DFT results

amorphous SiO2 of low density, one CO2 molecule, at one cell's lowest site, centred 3.04 Å from the nearest atom of the undisturbed glass, closest contact O to O 2.95 Å, at rest | r2SCAN+rVV10 (remark: the glass is a bond-switching model) | highest harmonic frequency of the guest (host atoms fixed) 2410 1/cm | harmonic wavenumber ν̃ of the 2nd highest guest mode in a rigid glass matrix 1350 1/cm | rigid-host harmonic frequency ω of guest mode 3 (in descending order of frequency) 650 1/cm | 4th highest harmonic vibrational wavenumber of the guest in the rigid glass 640 1/cm | 5th highest harmonic vibrational wavenumber of the guest in the rigid glass 120 1/cm | 6th highest harmonic vibrational wavenumber of the guest in the rigid glass 90 1/cm
Mo–La pair (neutral atoms, isolated), head-on approach along the lowest potential curve found, at the stated c.m. energy | scalar-relativistic CCSD(T) (remark: not checked against measurements; less sure, as one determinant describes the pair poorly) | classical turning point at 300 eV 0.970 Å
amorphous In-Ga mixed oxide with a molar In-to-Ga ratio of 3:1, Ga atom (bonded to 4 O; 3.76 Å from the defect) (the higher in coupling of 2 such) at interstitial H (charge -1; as H on metal; nearest metals In at 1.9 Å, In at 2.0 Å, In at 3.2 Å, In at 3.4 Å and In at 3.5 Å) | LAK on r2SCAN geometries (remark: such values missed their lab check; a learned potential made the glass; usually not the lowest form at this charge) | ⁷¹Ga quadrupole coupling constant (C_Q) 15.3 MHz
H/GaN(0001), with the reaction site excluded from the H coverage, reaction CH3* + H* → CH4(g) (recombinative desorption) at two neighbouring top atoms (Al-CH3 and Ga-H), 3/4 ML H, 1.05 nm² supercell | RPBE//r2SCAN+rVV10 (remark: r2SCAN+rVV10 missed its lab check on barriers) | forward reaction barrier, E_a,fwd 2.08 eV
Pd5ZnSe (P4/mmm), r2SCAN structure | r2SCAN + Boltzmann transport with a constant mean free path (remark: this method missed its lab check; a component's sign depends on the scattering that is assumed; the bands' parts of the mean Hall coefficient nearly cancel, so unequal scattering could change even its sign) | ordinary low-field Hall coefficient R_H for B ∥ a at 295 K (negative for electrons) 6.58 ×10⁻¹⁰ m³/C | low-field ordinary R_H (295 K, H ∥ c) -2.54 ×10⁻¹⁰ m³/C | orientation-averaged normal Hall coefficient at 295 K (low field, negative for n-type conduction) 3.54 ×10⁻¹⁰ m³/C
chlorine on oxygen's site in a stack of monoclinic ZrO₂(010) sandwiched between TiN(001) electrodes with 5.5 more oxygen atoms per nm², site in the monoclinic-phase ZrO₂ film with 3 Zr bonds, 10.4 Å from the electrode's outermost plane at interface 1, 9.2×10¹³ cm⁻² | LAK (remark: one site in one model) | charge state at the electrode Fermi level 1 e | defect-to-electrode electron transfer (Bader charge analysis) 0.39 | atoms-in-molecules (AIM) net charge on the chlorine atom -0.71 e
Si(110), with one H on each top Si atom, etch step (*Si)SiF3 + HF(g) → *SiH + SiF4(g) (HF breaking the last Si-Si back bond; once the site has reacted with 2 HF), 1.25 nm² cell | rev-vdW-DF2//r2SCAN+rVV10 (remark: not checked against measurements; may include the relief of strain in an etched pit) | net energy change from isolated reactants to isolated products -2.44 eV | E(adsorbed products) − E(separated reactants) -2.65 eV | desorption energy E_des of the volatile product 0.21 eV
aqueous cleavage of the In-N bond of [In(OH)3-NH2]⁻ (a cluster model of InN in an alkali) by acid hydrolysis with H3O⁺, hydrolytic pathway, 1 M etchant, 3 added explicit waters | ωB97M-V/C-PCM//B3LYP-D4 (remark: this method missed its lab check; the change with temperature is unreliable; the metal has fewer neighbors than in many solids, so may react far more easily than its film; the metal may hold too few waters; ωB97M-V's barriers on metals are below measured ones) | log10 of the Eyring rate constant per bond (s⁻¹) at 80 °C and 1 M etchant 5.9 | log10 of the Eyring rate constant per bond (s⁻¹) at 160 °C and 1 M etchant 7.2
SiH₂CH₃* on the Si-terminated hexagonal MoSi₂(101̄1) surface | rev-vdW-DF2 (remark: this method missed its lab check; some starts fell apart, so it may be short-lived) | formation energy relative to CH₄(g), SiH₄(g) and H₂(g) -0.65 eV
bare (110) face of tungsten, reaction CoCp2 → C10H9Co* + H* (by C-H scission; CoCp2 = bis(cyclopentadienyl)cobalt), surface cell area 1.13 nm² | rev-vdW-DF2//r2SCAN+rVV10 (remark: not checked against measurements) | reaction energy from the separated reactants to the adsorbed products -2.54 eV
SF₆ adsorbed on hydroxylated monoclinic HfO₂(1̄11), with 2.3 terminal OH, 2.3 bridging OH and 2.3 H₂O per nm², intact molecule, surface coverage 0.76 nm^-2 | RPBE-D3//r2SCAN+rVV10 (remark: not checked against measurements) | E_ads (negative for stable adsorption) -0.22 eV
the reaction Ni(cyclo[CCHCHCHCH])(NO)* → Ni(NO)* + cyclo[CCHCHCHCH]* on Ni-terminated δ-Ni2Si(100) (axes b < a < c) | rev-vdW-DF2 | d(Ni–C) at the transition state for the bond being cleaved 2.66 Å | imaginary frequency of the transition state (magnitude, rigid slab) 111 1/cm | net Bader charge of the adsorbate at the transition state -0.84 e | change in forward activation energy on including zero-point energy -0.03 eV
gas-phase reaction IrCl3 → IrCl2 + Cl | a collision-limit estimate on ωB97M-V//PBE0-D3(BJ) (remark: not checked against measurements; spin-orbit coupling is treated only roughly) | log10 of an upper bound on the high-pressure rate constant in s⁻¹ at 200 °C -10.0 | log10 of an upper bound on the high-pressure rate constant in s⁻¹ at 300 °C -5.6 | log10 of an upper bound on the high-pressure rate constant in s⁻¹ at 400 °C -2.6
Mo substituting for Nb at a (112̄0)-oriented 180° domain wall in R3c LiNbO₃, for the Y wall, with a charge-+1 defect at (0, 0, 0) in rhombohedral coordinates of the non-polar parent and a wall defect density of 1 per 82 Å² | HSE06 on r2SCAN+rVV10 geometries (remark: not checked against measurements; uncorrected for its images' field, which can attract the wall) | energy barrier for the domain wall to step through the defect in the easier direction 0.243 eV | E_a for the wall step through the defect, harder direction 0.246 eV | overall DW propagation barrier across the defect site (easier direction) 0.263 eV | overall activation energy for the domain wall to cross the defect, harder direction 0.265 eV
CHCHCCHC_ad → CHCCCHC_ad + H_ad on TiSi₂(021) (C49 phase, Si termination, axes b > c > a) | harmonic transition-state theory on optB88-vdW//rev-vdW-DF2 (remark: the same calculation in rev-vdW-DF2 missed its lab check on barriers; the surface itself rearranges; the saddle has no imaginary mode on a rigid slab) | lg(k_rev/s⁻¹) at 300 °C, site-normalised, unit coverages 2.3
N_Nb defect 2.2 Å below the Nb(110) surface, N displaced from the lattice site after relaxation | r2SCAN+rVV10 on rescaled rev-vdW-DF2 geometries (remark: the same calculation in rev-vdW-DF2 missed its lab check on pure metals; metastable, as a structure with a displaced host atom lies over 1 eV lower) | ΔE_sub (N from NH₃(g) − 3/2 H₂(g), Nb to Nb(s)) 0.92 eV | seg. energy (ref. like site at depth 4.6 Å, negative favors this site) 0.22 eV